Computed values

1. Pm-3m Ti3AlC(100) on Fm-3m MgO(100), fit 2: r²SCAN+rVV10 (remark: this method failed a lab check: work of separation) work of separation 0.849 J/m2
2. hexagonal Ru (101̄1)/C49 ZrSi₂ (010) junction: r²SCAN+rVV10 work of separation 5.84 J/m2, shortest interatomic distance across the interface 2.34 Å, CPD -0.413 eV
3. Fm-3m TiC(100) on Fm-3m CdO(100): r²SCAN+rVV10 (remark: this method failed a lab check: work of separation) work of separation 1.01 J/m2
4. trigonal Ni₂In₃ (0001)/hexagonal BN (0001) junction: r²SCAN+rVV10 (remark: this method failed a lab check: work of separation) work of separation 0.342 J/m2
5. inverse perovskite Ti₃AlN (100)/ReO3-type ScF₃ (100) junction: r²SCAN+rVV10 (remark: this method failed a lab check: work of separation) work of separation 0.960 J/m2
6. TiO₂ (112) (I4₁/amd)/scheelite-type CaWO₄ (001) junction: r²SCAN+rVV10 work of separation 1.60 J/m2, shortest interatomic distance across the interface 2.15 Å, interface dipole barrier 0.968 eV
7. A15 W (110)/tetragonal InGaSb₂ (112) [zincblende (110)] junction: r²SCAN+rVV10 (remark: this method failed a lab check: work of separation) work of separation 2.59 J/m2
8. cubic YMg (100)/hexagonal LaGa₂ (101̄2) junction: r²SCAN+rVV10 work of separation 2.34 J/m2, shortest interatomic distance across the interface 2.81 Å, CPD -1.09 eV
9. tetragonal MgF₂ (100)/olivine-type BeAl₂O₄ (010) junction, fit 2: r²SCAN+rVV10 work of separation 1.27 J/m2, shortest interatomic distance across the interface 1.72 Å, interface dipole barrier 0.273 eV
10. hexagonal CdS (101̄0)/cubic BaSnO₃ (100) junction: r²SCAN+rVV10 work of separation 0.891 J/m2, shortest interatomic distance across the interface 2.23 Å, interface dipole barrier 1.47 eV
11. cubic HfC (100)/hexagonal AlN (112̄0) junction: r²SCAN+rVV10 (remark: this method failed a lab check: work of separation) work of separation 1.28 J/m2
12. cubic Ca (100)/tetragonal CuAl₂ (101) junction: r²SCAN+rVV10 work of separation 1.85 J/m2, shortest interatomic distance across the interface 2.75 Å, CPD -1.86 eV